amorphous InGaZnO4 of low density (4.75 g/cm³), O atom (bonded to 1 In and 2 Zn; 3.26 Å from the defect) at an O vacancy holding one H (charge +1; as H on metal; the missing O was bonded to 1 In, 1 Ga and 1 Zn; nearest metals Zn at 1.8 Å, Ga at 2.2 Å, In at 2.2 Å, Ga at 3.2 Å and Zn at 3.7 Å)
functional: LAK on r²SCAN geometries
remark: such values missed their lab check; a learned potential made the glass
C_Q(¹⁷O): 5.26 MHz